First-principles data

r2SCAN+rVV10 gives Se5 Te1 Y4 (C2/m) an elastic constant (C44) of 33.5 GPa, an elastic constant (C55) of 17.0 GPa, an elastic constant (C66) of 23.5 GPa, an elastic constant (C15) of -2.2 GPa, an elastic constant (C25) of -5.7 GPa and an elastic constant (C35) of -11.9 GPa.
r2SCAN+rVV10 predicts that Cu2 Hg1 Se2 Sn1 Te2 (C2) has an elastic constant (C11) of 85.7 GPa, an elastic constant (C12) of 49.2 GPa, an elastic constant (C13) of 38.9 GPa, an elastic constant (C22) of 73.8 GPa, an elastic constant (C23) of 48.4 GPa and an elastic constant (C33) of 81.6 GPa.
r²SCAN predicts that Ca2Pt3O8 (R-3m) has an elastic constant (C11) of 246 GPa, an elastic constant (C12) of 118 GPa, an elastic constant (C13) of 85.3 GPa, an elastic constant (C33) of 167 GPa, an elastic constant (C44) of 31.8 GPa and an elastic constant (C14) of -8.1 GPa.
r²SCAN predicts that BaMg2 (P63/mmc) has an elastic constant (C11) of 40.8 GPa, an elastic constant (C12) of 15.9 GPa, an elastic constant (C13) of 9.9 GPa, an elastic constant (C33) of 50.1 GPa and an elastic constant (C44) of 12.0 GPa.
r2SCAN+rVV10 gives Ag1 Cs2 S4 Ta1 (Fddd) an elastic constant (C44) of 3.7 GPa, an elastic constant (C55) of 3.5 GPa and an elastic constant (C66) of 12.5 GPa.
r²SCAN gives Ir1 Pd2 Ru1 (R3m) an elastic constant (C11) of 427 GPa, an elastic constant (C12) of 170 GPa, an elastic constant (C13) of 165 GPa, an elastic constant (C33) of 417 GPa, an elastic constant (C44) of 70.8 GPa and an elastic constant (C14) of -16.9 GPa.
r2SCAN+rVV10 predicts that C12H13CdNO6S2 (P21) has an elastic constant (C46) of -1.9 GPa.
r²SCAN predicts that Cu2 Ni1 Zn3 (P-3m1) has an elastic constant (C11) of 253 GPa, an elastic constant (C12) of 110 GPa, an elastic constant (C13) of 77.4 GPa, an elastic constant (C33) of 281 GPa, an elastic constant (C44) of 38.1 GPa and an elastic constant (C14) of 46.8 GPa.
r2SCAN+rVV10 gives C14H14CdCl2N2O4 (P-1) an elastic constant (C11) of 21.5 GPa, an elastic constant (C12) of 10.7 GPa, an elastic constant (C13) of 14.0 GPa, an elastic constant (C22) of 25.9 GPa, an elastic constant (C23) of 24.1 GPa and an elastic constant (C33) of 54.2 GPa.
r²SCAN gives YRhZn3 (P21/m) an elastic constant (C46) of 16.6 GPa.
r²SCAN predicts that Nb1 O4 Rh1 (Cmmm) has an elastic constant (C44) of 65.6 GPa, an elastic constant (C55) of 133 GPa and an elastic constant (C66) of 8.7 GPa.
r2SCAN+rVV10 predicts that Bi1 Mg6 Sb1 (Amm2) (remark: elastically unstable) has an elastic constant (C11) of 64.9 GPa, an elastic constant (C12) of 37.9 GPa, an elastic constant (C13) of 26.6 GPa, an elastic constant (C22) of 84.2 GPa, an elastic constant (C23) of 19.8 GPa and an elastic constant (C33) of 27.3 GPa.